Computed values

rev-vdW-DF2 gives the reaction CH3C(C)CH2* → CH2C(C)CH2* + H* on Al-terminated Al3Ta(110) a C-H bond length in the transition state (breaking bond) of 1.91 Å, a ν$_{imag}$ of the transition state (magnitude, slab frozen) of 481 1/cm, a total net Bader charge of the adsorbed species in the TS geometry of -2.71 e and a change in forward activation energy on including zero-point energy of -0.19 eV. ωB97M-V//r²SCAN+rVV10 gives the reaction Hf* + CO(g) → Hf(CO)* at a top Hf atom (originally bonded to 4 O and 3 Cl) on chlorinated monoclinic HfO2(-111), with 9.2 Cl per nm² (1.31 nm² cell) (remark: not checked against measurements; includes the strain of a crowded layer; may include a rearrangement of the surface) a reaction energy for uptake of the ligand of -0.29 eV. rev-vdW-DF2 gives the reaction SiH3OH* → SiH2OH* + H* on Mo(110) (remark: it probably has a faster way to split) a Si-H bond length in the transition state (breaking bond) of 1.90 Å, a ν$_{imag}$ of the transition state (magnitude, slab frozen) of 305 1/cm, a total net Bader charge of the adsorbed species in the TS geometry of -0.68 e and a change in forward activation energy on including zero-point energy of 0.01 eV. RPBE//rev-vdW-DF2 predicts that the (101) face of orthorhombic nickel monosilicide (NiSi) in Pnma, #62 (outer planes as cut: Si/Ni/Ni/Ni2 at depths of 0.0/0.1/0.2/1.6 Å, axes: 5.2 × 3.4 × 5.6 Å) (remark: not checked against measurements) has a γ$_{surf}$ (at mid-range chemical potentials) of 1.94 J m-2. HSE06 on r²SCAN geometries gives an O atom (bonded to 2 In, 1 Ga and 1 Zn; 2.77 Å from the defect) at interstitial H (charge -1; as H on metal; nearest metals Zn at 1.7 Å, Zn at 1.7 Å, In at 2.7 Å, In at 3.2 Å and Zn at 3.4 Å) in In-Ga-Zn oxide (amorphous, 2:1:2 metal atomic ratio) (remark: such values missed their lab check; a learned potential made the glass; usually not the lowest form at this charge; the sign means little, as η is near 1) a ¹⁷O quadrupole coupling constant (C_Q) of -1.69 MHz. r2SCAN meta-GGA predicts that a Ga atom (bonded to 4 O; 3.71 Å from the defect) at an O vacancy holding two H (charge +2; as one H on metal and a hydroxyl; the missing O was bonded to 3 In and 1 Ga; nearest metals In at 2.1 Å, In at 2.2 Å, Ga at 2.3 Å, In at 2.4 Å and Ga at 3.4 Å) in InGaZnO$_{4}$ with an amorphous structure (remark: not checked against measurements; a learned potential made the glass; without the cell's charged background, about 0.2 eV higher per unit of positive charge; with the core hole its sign may differ) has an initial-state Ga 1s core-level shift (CLS) from the mean Ga binding energy in the defect-free film of -0.16 eV and a Ga 1s binding energy shift in the initial-state approximation, relative to the same atom without the defect of -0.10 eV. DFT-LDA gives O-deficient, Mg-doped monoclinic Hf$_{0.5}$Zr$_{0.5}$O$_{2}$ (P21/c), 9.38% of cation sites holding Mg and 4.69% of O sites empty for charge neutrality (0 GPa, Zr$_{15}$Hf$_{14}$Mg$_{3}$O$_{61}$ quasirandom supercell, single configuration) (remark: not checked against measurements) an ε$_{∞}$ (mean) of 4.90. HISS gives a Pd dopant on a Si site in low quartz (silicon(IV) oxide) (M$_{tot}$ = 1 μ_B at q = +1, M$_{tot}$ = 2 μ_B at q = 0) (remark: the spin is unsure; a lower state was found) a mass-weighted displacement ΔQ between charge states +1 and 0 of 2.82 amu^½ Å and a peak atomic displacement for the +1/0 charge-state pair of 0.22 Å. a collision-limit estimate on PBE0-D3(BJ) gives the gas-phase reaction Zr(NMe2)3(StBu) → Zr(NMe2)3 + StBu (remark: not checked against measurements) a maximum possible log10 k∞ at 200 °C, k∞ in s⁻¹ of -21.4, a maximum possible log10 k∞ at 300 °C, k∞ in s⁻¹ of -14.2 and a maximum possible log10 k∞ at 400 °C, k∞ in s⁻¹ of -9.1. transition-state theory on HSE06-D3(BJ)//r²SCAN+rVV10 gives the reaction O-AlEt2* + H2O → O-AlEt(OH)* + C2H6 (co-reactant's ligand exchange; following O-H* + AlEt3 → O-AlEt2* + C2H6; the grafted Al is bonded to one O and one OH of the surface) on hydroxylated α-Al$_{2}$O$_{3}$(0001) surface (15.3 bridging OH nm⁻²) (in-plane supercell area 1.37 nm²) (remark: r2SCAN+rVV10 missed its lab check on barriers) a log10[k(300 °C)/s⁻¹], starting from the adsorbed state of 6.3 and a log10[k(400 °C)/s⁻¹], starting from the adsorbed state of 7.1. B3LYP-D4/C-PCM with no outer waters gives the monocation [Cu(C$_{2}$H$_{4}$N$_{4}$)(OH)(H$_{2}$O)$_{3}$]⁺ in water solution (square pyramidal, doublet, ligand bound by 1 ring N, protonated at ring N; ligand, in any protonation state: 3-amino-1,2,4-triazole) a bond length r(O-H) at the H bearing the most positive charge of 0.972 Å, a zero-point vibrational energy of 431.1 kJ mol⁻¹ and a coordination number of copper of 5. r²SCAN-D4//ωB97X-D3(BJ) predicts that the gas-phase dissociative ionization e⁻ + Si(NMe2)3(OH) → Si(NMe2)2(OH)⁺ + NMe2 + 2 e⁻ (remark: not checked against measurements) has a reaction threshold energy from thermochemistry at 0 K of 9.40 eV. RPBE gives cubic copper (Cu) in Fm$\bar{3}$m, #225 (strained along the (111) plane normal, no lateral cell relaxation) (remark: past the first instability in r2SCAN) a true stress at 18% elongation of 18.5 GPa, a true stress at 21% elongation of 18.9 GPa, a true stress at 24% elongation of 18.8 GPa and a true stress at 27% elongation of 18.4 GPa. harmonic transition-state theory on RPBE//rev-vdW-DF2 predicts that the reaction SiCl3I* → SiCl2I* + Cl* on Si-terminated NiSi2(111) has a log10 of the reverse rate coefficient in s⁻¹ per surface site at 300 °C, for unit coverages of the reacting species of -3.4 and a log10 of the reactive sticking coefficient at 300 °C of -15.0. r²SCAN+rVV10 gives the reaction MoCl5 → MoCl4* + Cl* at a full inhibitor layer of acetylacetone (enol) (bound by Hacac → C5H7O2* + ½ H2; 2.5 per nm²), less one molecule per cell, on bare Ru(0001) (1.57 nm² cell) (remark: not checked against measurements) a transition-state level, with the zero of energy at the separated reactants of -4.62 eV, an inhibitor-induced shift in transition-state energy (inhibited minus uninhibited surface, each at its best site) of 1.20 eV and a reaction energy to the adsorbed products, relative to the separated reactants of -5.21 eV. DFT (PBEsol) gives hexagonal Be$_{2}$Zr in P6/mmm, #191 (remark: not checked against measurements; the lattice has imaginary phonons at 295 K in one or more functionals) a total Fermi surface area, summed over both spins of 31.3 Å⁻², an average carrier speed at the Fermi level of 4.35 ×10⁵ m/s and a g(E$_{F}$), electronic density of states per atom at the Fermi level of 0.613 states/(eV atom).